First-principles data

crystal	system	theory	smallest Cl-Si-O angle [degrees]	largest Cl-Si-O angle [degrees]	O-Si-O angle [degrees]
gaseous SiCl3(OAc)⁺	doublet, cation of: (acetato)trichlorosilane	ωB97X-D3(BJ)	53	122	47